Formula	Space group	Case	Theory	Remark	Result
gaseous MgCp(tBu)	-	name: (tert-butyl)(cyclopentadienyl)magnesium	ωB97X-D3(BJ)	-	shortest Mg-C distance (center to ligand) 2.101 Å; longest Mg-C distance (center to ligand) 2.321 Å; C-Mg-Cp angle 180 degrees
bare Re(0001)	-	reaction N2H4 → NH2* + NH2* (dissociative adsorption), 1.05 nm² cell	transition-state theory on r²SCAN+rVV10	this method missed its lab check on barriers	log10 of the rate constant of crossing the barrier in s⁻¹ (from the adsorbed state, 100 °C) 8.8; log10 of the rate constant of crossing the barrier in s⁻¹ (from the adsorbed state, 200 °C) 9.7; log10 of the rate constant of crossing the barrier in s⁻¹ (from the adsorbed state, 300 °C) 10.3; log10 of the rate constant of crossing the barrier in s⁻¹ (from the adsorbed state, 400 °C) 10.7
reaction SiH4* → SiH3* + H* on Si-terminated IrSi(011) (axes b < a < c) precovered with 5.7 F per nm²	-	lateral cell area: 1.57 nm²	rev-vdW-DF2	this method missed its lab check on clean surfaces' barriers; the surface itself rearranges; an adsorbed state may be short-lived; the layer rearranges into a lower form than its reference; the layer has a lower arrangement that the search missed; the saddle has no imaginary mode on a rigid slab	reverse activation barrier from the separately adsorbed products 1.00 eV
post-reactive complex for SnHCl + AlH3 → SnH2 + AlH2Cl (ligand exchange, gas phase)	-	spin multiplicity 1	ωB97X-D3(BJ)	-	Sn-Cl distance (bond that the reaction breaks) 4.21 Å; Sn-Cl Mayer bond order (bond that the reaction breaks) 0.00; Al-H distance (bond that the reaction breaks) 1.73 Å; Al-H Mayer bond order (bond that the reaction breaks) 0.51; Sn-H distance (bond that the reaction forms) 1.95 Å; Sn-H Mayer bond order (bond that the reaction forms) 0.44
CF3C(O)CCOH_ads on rhodium (100)	-	-	detailed balance with unit sticking on rev-vdW-DF2	this method missed its lab check on binding energies	log10 of the desorption rate constant in s⁻¹ (200 °C) -27.9; log10 of the desorption rate constant in s⁻¹ (300 °C) -19.5; log10 of the desorption rate constant in s⁻¹ (400 °C) -13.7
amorphous indium zinc oxide with an atomic In:Zn ratio of 1:5	-	O atom (bonded to 4 Zn; 3.36 Å from the defect) at an O vacancy holding two H (charge 0; as two H on metals; the missing O was bonded to 2 In and 2 Zn; nearest metals Zn at 2.1 Å, Zn at 2.1 Å, In at 2.2 Å, In at 2.8 Å and Zn at 3.2 Å)	r²SCAN	such values missed their lab check; a learned potential made the glass	quadrupole coupling C_Q of ¹⁷O -2.77 MHz; field-gradient asymmetry η 0.27
O vacancy–H complex in the interface region of Al2O3 on the As-terminated (001) surface of GaAs	-	interface 1 (upper GaAs(001), As-terminated, against Al2O3) + 1.8 Å into a-Al2O3	HSE	one site in one model; shallow levels aren't counted	stable charge with the Fermi level at the VBM of GaAs 1 e; stable charge with the Fermi level at the CBM of GaAs -1 e
(0001) face of beta-Si3N4 bearing 6.0 NH2 and 6.0 NH species per square nanometre	-	N atom (in C7H13N2Zr; bonded to 2 C and Zr; accepting an H bond from N) of the adsorbed product of the step N-Zr(C5H5)(NMe2)2* + NH3 → N-Zr(C5H5)(NH2)(NMe2)* + HNMe2 (earlier: ZrCp(NMe2)3 binds at N-H and loses NMe2 as HNMe2), θ = 0.67 nm⁻²	PBEsol ΔSCF on r²SCAN+rVV10 geometries	not checked against measurements; the product may have lower forms	core-level N 1s binding-energy shift (relative to N bonded to 2 C and Zr in gaseous ZrCp(NMe2)3, a mean over 3 such atoms) -1.06 eV
monolayer SnSe2 on a polar monolayer of α-In2Se3-type Al2Se3	-	1×1 on 1×1 cells, the polar layer strained to fit	r²SCAN+rVV10	not checked against measurements	biaxial strain of the α-In2Se3-type Al2Se3 layer 1.8 %; magnitude of the electrostatic potential step across a lone α-In2Se3-type Al2Se3 layer on this lattice 1.890 V; biaxial strain of the SnSe2 layer 0.00 %
m-HfO2	-	F atom occupying an O lattice site complexed with a Zr atom occupying a Hf lattice site, charge 0, spin 1/2, on the O site with 3 Hf at a mean 2.08 Å, about C1 symmetry, nucleus: F with 2 Hf at 2.10 to 2.25 Å and 1 Zr at 2.22 Å, part of the defect, 2.22 Å from the atom with the most spin	r²SCAN on HSE06 geometries	-	net spin on the atom (in its Voronoi cell) 0.048 electrons
unsupported (10-10)-oriented slab of 8 cation layers from the P-3m1 hexagonal polymorph of La2O3	-	Miller indices referred to a 3.9 × 3.9 × 6.1 Å cell, clean surface	one-shot HSE06 on r²SCAN+rVV10 orbitals and geometries	not checked against measurements	surface energy (mean of both faces) 1.33 J/m²; energy relative to the bulk hexagonal (P-3m1) phase 248.0 meV per cation
cubic GaAs	-	Si atom occupying an As lattice site complexed with an As-site vacancy, total magnetic moment 1 μB for q = -1 and 0 μB for q = -2, metastable configuration at q = -1	HSE	one charge is never the lowest (negative U); the pair isn't bound at some charges; such energies were too low in their lab check	vertical photoionization energy (electron release from charge -2) 0.91 eV; vertical emission energy if radiative (hole capture at charge -2) 0.44 eV
gas-phase reaction Mo(N(CH3)2)4 + cyclo[NHSiH2NHSiH2] → Mo(cyclo[NSiH2NHSiH2])(N(CH3)2)3 + HN(CH3)2	-	second reactant: a molecular model of a silazane ring of two Si; surface modeled: silicon nitride	transition-state theory with Eckart tunneling on PW6B95-D3(BJ)//ωB97X-D3(BJ)	not checked against measurements; a structure keeps a stray imaginary mode	log10 of the rate constant in cm³ molecule⁻¹ s⁻¹ (100 °C, high-pressure limit) -21.9; log10 of the rate constant in cm³ molecule⁻¹ s⁻¹ (200 °C, high-pressure limit) -20.6; log10 of the rate constant in cm³ molecule⁻¹ s⁻¹ (300 °C, high-pressure limit) -19.7; log10 of the rate constant in cm³ molecule⁻¹ s⁻¹ (400 °C, high-pressure limit) -19.0
clean RuO2(110)	-	ordered monolayer of the phosphonic acid C12H27O3P (R-PO(OH)2 → RPO3H* + H*, R = dodecyl, H* on a surface anion)	optB88-vdW on rev-vdW-DF2 geometries	this kind of calculation missed its lab check; r2SCAN+rVV10's magnetism here may be an artefact; at one density or more, not every molecule is bonded to the surface; at one density or more, protons moved, so the layer isn't quite the equation's product; at one density or more, without spin, though the layer may be magnetic; at one density or more, a proton has passed between the heads, so the equation gives their average form	packing density with the lowest energy per molecule (out of 2.55, 3.4 and 5.1) 2.55 molecules/nm²
Si	Fd-3m	ordered alloy formed by replacing 1 out of every 16 Si atoms with Te, cell formula Si15Te, SG R3m, charge 0, tensile axis [111], other σij = 0	r²SCAN	the cell distorts with no load, and only one orientation of that was followed; a metastable form, as the cell has a lower one with no load	transverse strain (perpendicular to the load and to [1-10], at 15% tensile strain) -1.9 %; transverse strain (perpendicular to the load and to [1-10], at 16.2% tensile strain) -1.9 %; transverse strain (perpendicular to the load and to [1-10], at 16.9% tensile strain) -1.9 %; transverse strain (perpendicular to the load and to [1-10], at 17.2% tensile strain) -1.9 %; transverse strain (perpendicular to the load and to [1-10], at 17.5% tensile strain) -1.8 %
gas-phase ligand exchange Rh(C2H4)2(acac) + GeH4 → RhH(C2H4)2 + GeH3OC(CH3)(CHC(CH3)(O))	-	acac: acetylacetonate	PBE0-D3(BJ)//ωB97X-D3(BJ)	not checked against measurements; a far lower saddle may exist	transition-state enthalpy at 298 K (relative to the separated reactants, singlet path, step 1 of 2) 30.8 kJ/mol